DFT results

According to DFT (PBEsol), the band of the rock of CH3 bonded to C (2 modes per cell) at the reacting site after the step O-H* + SiMe3(NEt2) → O-SiMe2(NEt2)* + CH4 on amorphous SiO2 with 4.1 OH per nm² (1.5 nm² cell) (remark: not checked against measurements; one small patch, and a learned potential made the glass; the product may have lower forms) has an out-of-plane IR intensity per cell of 2.7 km/mol.